DFT results

Calculations on electron-impact dissociative attachment of OsS₃ gas forming OsS₂ and S⁻ with ωB97M-V//ωB97X-D3(BJ) (remark: not checked against measurements) yield a thermochemical threshold energy at 0 K of 2.55 eV.
Calculations on the etch step (*Si)3Si• + NF3(g) → (*Si)3SiF + NF2(g) (the dangling bond taking F from NF3) on Si(111) covered by 1 ML F (one per top Si atom) (1.15 nm² cell) with RPBE//r2SCAN+rVV10 (remark: r2SCAN+rVV10 missed its lab check on barriers; semilocal DFT tends to lower or remove radicals' barriers) yield an activation barrier (from the adsorbed state) of 0.03 eV, a transition-state energy (relative to the separated reactants) of 0.22 eV, a reverse barrier (from the adsorbed products) of 3.01 eV and an overall barrier (largest rise from any state to a later one, desorption included) of 0.22 eV.
Calculations on the reaction Si-C + HF → Si-F + H-C of one molecule with one Si-C bond in hydrogenated amorphous silicon carbide (SiC:H) with 42% H (modelled as Si40C44H60) (at one 1.91 Å bond picked for a low product, with the attacked Si bonded to 1 H and 3 C, and the leaving C to 1 H and 3 Si at angles of 101°, 103° and 131° to the bond) with PBE0-D3(BJ) on r2SCAN+rVV10 geometries (remark: the same calculation in r2SCAN+rVV10 missed its lab check on reaction energies; the glass is a bond-switching model) yield a reaction energy (from the free gas and the empty glass, negative if favourable) of -1.96 eV.
With CCSD(T)//ωB97X-D3(BJ), we obtain for the gas-phase dissociation n-C6H14 → CH3CH2CH2CH2CH2 + CH3 (parent molecule: hexane) (remark: not checked against measurements) a bond dissociation energy at 0 K of 3.78 eV.
Calculations on Co on B's site in BN [F-43m] (in its lowest form at each charge) with HSE06 (remark: not checked against measurements) yield a relaxation volume (charge -1, Fermi level at the valence band top) of 9.8 Å³, a relaxation volume (charge -1, Fermi level at the conduction band bottom) of 9.3 Å³, a slope of the formation energy with tensile biaxial strain in the (001) plane (charge -1, Fermi level at the valence band top) of -386 meV/% and a slope of the formation energy with tensile strain under uniaxial stress along [110] (charge -1, Fermi level at the valence band top) of -195 meV/%.
With r2SCAN, we obtain for the Zr adatom on Al/Zr-terminated L12 Zr3Al(100) (top atoms shifted to the lowest form found in the cut's own cell) (remark: this method missed its lab check on pure metals' adatoms; its lowest form is Zr on Al's site plus Al adatom; may include the magnetism of the slab's underside; uses lower magnetic states in which it wasn't relaxed) a migration barrier of 0.94 eV, an activation energy of diffusion, formation plus migration (stoichiometric crystal at 300 °C) of 2.23 eV and a migration barrier counted from the lowest metastable state on its path of 0.75 eV.
With r2SCAN+rVV10, we obtain for Ru(0001)-supported Pd5 cluster (unreacted with the surface) (remark: this method missed its lab check) an energy of the heaped or upright form less the flat-lying form of 1.45 eV.
With HISS + one-dimensional multiphonon theory with HSE06 coupling, we obtain for As substituting for O in monoclinic Ga₂O₃ (on the O site with 4 Ga neighbours at a mean 2.01 Å, net spin 1 μB at charge +4 and 0 μB at charge +3) (remark: it has rearranged away from the named sites; one charge is never the lowest (negative U); an unsure charge correction; one vibration describes it poorly; other routes probably dominate; such values missed their lab check badly, and real capture can be far faster) a direct multiphonon capture cross-section at 300 K (electron capture at charge +4) of 4.6e-21 cm².
Calculations on gaseous hfac (name: the neutral radical of the hexafluoroacetylacetonato ligand) with ωB97M-V//ωB97X-D3(BJ) yield an adiabatic electron affinity of 4.00 eV.
With B2GP-PLYP-D3(BJ)//ωB97X-D3(BJ), we obtain for the gas-phase dissociative electron attachment e⁻ + MoOBr4 → MoOBr3⁻ + Br (remark: not checked against measurements) a thermochemical threshold energy at 0 K of -1.35 eV.
With HISS, we obtain for an N vacancy near the interface of Al2O3 on GaN(0001) (3.5 Å into the GaN from interface 2, the N face, (000-1), of GaN against Al2O3, at a site bonded to 4 Ga) (remark: one site in one model; not converged with the cell's size; the same calculation in HSE06 missed its lab check) a transition level above valence band of GaN (+3/+1) of 1.10 eV.
With HSE06 on r2SCAN+rVV10 geometries, we obtain for layered hexagonal (held flat) GaN with Ca on 8.33% of the cation sites and Ta on 4.17% of the cation sites (stress-free, one quasi-random Ga42Ca4Ta2N48 cell) (remark: not checked against measurements) a highest filled level relative to the wurtzite phase's (aligned at the anions) of 0.30 eV and a lowest empty level relative to the wurtzite phase's (aligned at the anions) of 0.00 eV.
Calculations on Sb single atom + V_S(top) + V_S(bottom), nearest pair, in free-standing 1T-SnS₂ monolayer with r2SCAN+rVV10 (remark: not checked against measurements) yield a barrier to pass through the sheet from where it lands of 1.95 eV and a barrier to pass through the sheet from its deepest site of 2.11 eV.
Calculations on CH/θ-CuAl₂(001), Al-terminated surface (1.46 nm² cell) with rev-vdW-DF2 yield a work function (0.7 per nm²) of 4.07 eV and a mean Bader charge per adsorbate (0.7 per nm²) of -2.06 e.
Calculations on MoOF₄* + Al* → MoOF₃* + AlF* on Mo(110) with optB88-vdW//rev-vdW-DF2 (remark: the same calculation in rev-vdW-DF2 missed its lab check) yield an activation barrier from the separately adsorbed reactants of 0.19 eV.
With HSE06+rVV10 on r2SCAN+rVV10 geometries, we obtain for one Ir atom on free-standing monolayer h-BN with a 21.8° tilt boundary of pentagons and heptagons, with N-N bonds (remark: the same calculation in r2SCAN+rVV10 missed its lab check; the highest hop lies on one face, not in the crossing) an energy relative to the free atom (at the transition state for passing through) of 0.19 eV and an energy relative to an adatom on the pristine sheet (at the transition state for passing through) of 1.09 eV.
Calculations on an otherwise bare anatase TiO₂(101) slab carrying 3.4 adsorbed HF per nm² (1.16 nm² cell) with r2SCAN+rVV10 (remark: a rebuilt layer, which a real surface needn't reach; from a provisional projection) yield a mean ICOHP of the intact back bonds to Ti before the modification (surface O bonded to 1 H of the added atoms) of -5.92 eV and a mean ICOHP of the intact back bonds to Ti after the modification (surface O bonded to 1 H of the added atoms) of -3.72 eV.
Calculations on a freestanding (001)-oriented ZrO₂ thin film 6 cation layers thick, cut from the ferroelectric orthorhombic Pca2_1 phase (polar axis c, at +1.5% biaxial strain, bare, faces named by its polarization as cut) with r2SCAN+rVV10 (remark: not checked against measurements; the film left that phase as it relaxed, and what it became depends on the search) yield a mean bond length of O bound to 2 cations (at the polarization's negative face) of 1.97 Å, a mean Bader charge of O bound to 2 cations (at the polarization's negative face) of -1.21 e, a mean bond length of O bound to 4 cations (at the polarization's negative face) of 2.25 Å and a mean Bader charge of O bound to 4 cations (at the polarization's negative face) of -1.39 e.
Calculations on gaseous IrCp(C4H6)⁻ (doublet, rearranged, anion of: (butadiene)(cyclopentadienyl)iridium) with ωB97X-D3(BJ) (remark: the ion is at best metastable) yield a zero-point energy of 4.586 eV.
Calculations on the ligand transfer F* + GeCl4 → Cl* + GeFCl3, which hands Cl to a top Al atom (originally bonded to 3 O and 3 F) on fluorinated α-Al2O3(0001), with 15.3 F per nm² (1.37 nm² cell) with transition-state theory on HSE06-D3(BJ)//r2SCAN+rVV10 (remark: r2SCAN+rVV10 missed its lab check on barriers; a lower path may exist; a surface atom is also pulled from its site) yield a log10 of the rate of crossing the barrier in s⁻¹ (from the gas at 1 Torr, per free site, 150 °C) of -35.1, a log10 of the rate of crossing the barrier in s⁻¹ (from the gas at 1 Torr, per free site, 250 °C) of -28.1, a log10 of the rate of crossing the barrier in s⁻¹ (from the gas at 1 Torr, per free site, 350 °C) of -23.3, a log10 of the rate constant of crossing the barrier in s⁻¹ (from the adsorbed state, 150 °C) of -28.5, a log10 of the rate constant of crossing the barrier in s⁻¹ (from the adsorbed state, 250 °C) of -20.7 and a log10 of the rate constant of crossing the barrier in s⁻¹ (from the adsorbed state, 350 °C) of -15.3.
With rev-vdW-DF2, we obtain for the reaction Al(N(CH3)2)2(EtCp)* → Al(N(CH3)2)2* + (EtCp)* on Al/Co-terminated CoAl(110) a Al-C distance in the transition state (breaking bond) of 2.95 Å, a magnitude of the transition state's imaginary frequency (rigid slab) of 116 cm-1, a net Bader charge on the adsorbate in the transition state of -0.33 e and a zero-point correction to the forward barrier of -0.04 eV.
With transition-state theory on CCSD(T)//ωB97M-V, we obtain for the gas-phase reaction NbHCl4 → NbCl3 + HCl (remark: not checked against measurements; the products need a change of spin) a log10 of the high-pressure rate constant in s⁻¹ (200 °C) of -6.3, a log10 of the high-pressure rate constant in s⁻¹ (300 °C) of -2.8 and a log10 of the high-pressure rate constant in s⁻¹ (400 °C) of -0.2.
With LAK + Landauer transport, we obtain for the asymmetric 43.2° grain boundary (5 -8 4)/(-10 -2 1) (Σ35) in fcc Cu (remark: the same calculation in r2SCAN missed its lab check; a form of nearly equal energy has another resistance) a specific resistance of 0.184 fΩ m², a mean electron reflection probability of 17.2 % and a Landauer conductance per area of 0.9335 ×10¹⁵ S/m².
Calculations on a complex of interstitial H and a Si antisite on the N site in beta-Si₃N₄ (charge -1, spin 1/2, on the N site with 3 Si at a mean 1.74 Å, about C1 symmetry, nucleus: Si with 4 N at 1.70 to 1.74 Å, 4.05 Å from the atom with the most spin) with HSE06 (remark: this charge is never the stable one; the isotropic part lacks core polarization) yield a principal ²⁹Si hyperfine value (smallest in size) of -16.5 MHz, a principal ²⁹Si hyperfine value (middle in size) of -16.9 MHz and a principal ²⁹Si hyperfine value (largest in size) of -19.1 MHz.
With r2SCAN-D4//ωB97X-D3(BJ), we obtain for the oxidative addition Co(CO)₃(g) + N₂H₄(g) → Co(NH₂)₂(CO)₃(g) (remark: the same calculation in ωB97M-V missed its lab check on transition metals' reaction enthalpies) a reaction enthalpy at 298 K of -91.6 kJ/mol.
With a collision-limit estimate on ωB97M-V//PBE0-D3(BJ), we obtain for the gas-phase reaction GaCl2(NEt2) → GaCl(NEt2) + Cl (remark: not checked against measurements) a log10 of an upper bound on the high-pressure rate constant in s⁻¹ (200 °C) of -29.3, a log10 of an upper bound on the high-pressure rate constant in s⁻¹ (300 °C) of -21.1 and a log10 of an upper bound on the high-pressure rate constant in s⁻¹ (400 °C) of -15.4.
Calculations on the reaction Y(SH)⁺(g) → Y⁺(g) + SH(g) with ωB97M-V//ωB97X-D3(BJ) (remark: not checked against measurements; a ground state's spin is unsure; spin-contaminated) yield a dissociation energy at 0 K of 3.63 eV.
Calculations on the band of the bend of OH bonded to two Hf (the lower in wavenumber of 2 such; one mode per cell) at the reacting site before the step Mo(CO)6 → Mo(CO)5* + CO on hydroxylated m-HfO₂(1̄11) (2.3 terminal OH and 2.3 μ-OH per nm²) (1.3 nm² cell) with r2SCAN+rVV10 (remark: not checked against measurements) yield an infrared intensity (per cell, field normal to the surface) of 37 km/mol.
With HSE06 on r2SCAN geometries, we obtain for an In atom (with a share of the trapped electrons; neighbours O at 2.11, 2.16 and 2.21 Å; nearest metal Ga at 2.68 Å; 3.5 Å from the defect) at interstitial H (charge -1; as a hydroxyl; nearest metals Ga at 2.4 Å, In at 2.6 Å, Ga at 2.6 Å, In at 3.0 Å and Zn at 3.1 Å) in amorphous indium gallium zinc oxide with an atomic ratio of In:Ga:Zn = 2:3:1 (remark: such values missed their lab check, which had only other elements; a learned potential made the glass; metals trap two of the electrons, and in HSE06 such forms are almost never as stable as charge +1) a quadrupole coupling C_Q of ¹¹⁵In of -363 MHz and a field-gradient asymmetry η of 0.57.
With r2SCAN + Boltzmann transport with electron-phonon scattering, we obtain for the Li-Mg-Pb compound Li₂MgPb [Fm3̄m] (remark: this method missed its lab check) a phonon-limited resistivity at 295 K of 18.8 μΩ cm and an electron mean free path at 295 K, as ρλ over the phonon-limited resistivity of 10.2 nm.
Calculations on the gas-phase ion-pair formation e⁻ + SbH2(OEt) → SbH2⁻ + OEt⁺ (rearranged) + e⁻ with r2SCAN-D4//ωB97X-D3(BJ) (remark: not checked against measurements) yield a thermochemical threshold energy at 0 K of 7.67 eV.
Calculations on the aqueous cleavage of the Hf-N bond of Hf(NH2)3-NHHf(NH2)3 (a cluster model of a nitrogen-rich nitride of Hf) by OH⁻ (3 further explicit waters, etchant at 1 mol/L, hydrolysis) with ωB97M-V/SMD//B3LYP-D4 (remark: this method missed its lab check; the metal has fewer neighbors than in many solids, so may react far more easily than its film; the metal may hold too few waters; ωB97M-V's barriers on metals are below measured ones; forms with a further bridge, which can be much lower, were left out) yield a gas-phase electronic part of the Gibbs energy barrier at 25 °C of -75.8 kJ/mol, a continuum solvation part of the Gibbs energy barrier at 25 °C of 126.8 kJ/mol, a zero-point part of the Gibbs energy barrier at 25 °C of -1.4 kJ/mol, a thermal enthalpy part of the Gibbs energy barrier at 25 °C of -3.6 kJ/mol and an entropic (-TΔS) part of the Gibbs energy barrier at 25 °C of 8.3 kJ/mol.